[WC] Fe3Al2Si (space group P-3m1): near-Fermi-level density of states (DOS, window half-width ≈ 0.2 eV) = 1.017 states/eV per atom, maximum site-projected spin moment = 0.000 μB
[DFT-LDA] NbTiMoCo (space group P4mm): near-Fermi-level density of states (DOS, window half-width ≈ 0.2 eV) = 0.843 states/eV per atom, average Fermi velocity = 2.491 10⁵ m/s
[DFT-LDA] 1T-niobium disulphide (space group P-3m1), uniaxial ε_[0001] = -1.5%, ε_⊥ = 0: near-Fermi-level density of states (DOS, window half-width ≈ 0.2 eV) = 0.615 states/eV per atom, average Fermi velocity = 4.415 10⁵ m/s
[optB88-vdW] Ag3 La2 Pt3 (space group Amm2), constrained to the La2Pt3Hg3 lattice: near-Fermi-level density of states (DOS, window half-width ≈ 0.2 eV) = 0.515 states/eV per atom
[mBEEF] V2Cr2C3 (space group C2/m): near-Fermi-level density of states (DOS, window half-width ≈ 0.2 eV) = 0.640 states/eV per atom
[SOGGA] C1 Ga1 Ru3 (space group Pm-3m), constrained to the Co3GaC lattice: near-Fermi-level density of states (DOS, window half-width ≈ 0.2 eV) = 0.738 states/eV per atom, Hill-averaged shear modulus G_H = 290.1 GPa, Young's modulus (Voigt–Reuss–Hill average) = 767.7 GPa, single-crystal elastic constant C11 = 1314 GPa, single-crystal elastic constant C12 = 429.2 GPa, single-crystal elastic constant C44 = 217.2 GPa
[HSE] Ag1 Cu5 (space group R32), constrained to the RhCu5 lattice: near-Fermi-level density of states (DOS, window half-width ≈ 0.2 eV) = 0.243 states/eV per atom
[rev-vdW-DF2] Hf1 S2 Sn1 Te2 (space group P-3m1), -1% (0001) biaxial strain: near-Fermi-level density of states (DOS, window half-width ≈ 0.2 eV) = 0.221 states/eV per atom, average in-plane stress (tensile positive) = -1.083 GPa